Calculated properties

Compound & Symmetry & Case & Functional & Remark & Result \\
\hline
TiNbRh₂ & I4/mmm, No. 139 & (101) surface plane & DFT-r2SCAN & - & workfunction 3.8 eV \\
Ge₃Sb₂O₉ & P6₃/m, No. 176 & - & DFT-r2SCAN & - & magnetization M 0.0 μ_B/atom \\
Zn31SnTe32 & P-43m & (110) surface & r2SCAN+rVV10 & - & surface formation energy 0.4 J m⁻² \\
TlGaF₆ & R3̄, No. 148 & - & an optimally tuned hybrid (PBE-based, with a spin-orbit correction) & - & excess of the minimum direct energy gap over E_g as predicted by the optimally tuned hybrid 0.02 eV \\
Bi2OF4 & C2/c & - & DFT-r2SCAN & - & r2SCAN electronic dielectric constant 3.87 \\
Rb₆Cu₃MnTa₂Se₄S₈ & Fddd, No. 70 & temperature: 300 & Boltzmann equation in PET-OMat, on a structure that the potential relaxed and DFT didn't & without scattering by spins & κ_L along b at 300 K (BTE, MLIP) 0.25 W/mK; κ_L along c at 300 K (MLIP-BTE) 0.22 W/mK \\
Cu₂MgSn₃S₈ & R3̄m, No. 166 & (0001) surface plane, slab: large & the study of adsorption in HSE06 (starting from r2SCAN+rVV10's structures) & - & CO adsorption energy (HSE06) -0.54 eV \\
Pt₃Sn₅Ge & I4̄m2, No. 119 & - & DFT-r2SCAN & - & magnetization M 0.0 μ_B/atom \\
LiHgZn₂AlS₅ & P1, No. 1 & - & r2SCAN+rVV10 & - & magnetization M 0.0 μ_B/atom \\
Y₂Bi₁₂PtRuO₂₄ & P1̄, No. 2 & - & DFT-HSE06 & - & calculated band gap including spin-orbit coupling 2.11 eV \\
Zn23TiSe24 & P3m1 & (11-20) surface & DFT-r2SCAN & - & E_ads of CH₃ (r2SCAN) -0.06 eV \\
ScCoRuSi & F4̄3m, No. 216 & compare: mixture & DFT-PBEsol & - & volume calculated with the PBEsol functional 12.96 A^3/atom; PBEsol formation energy -0.696 eV per atom \\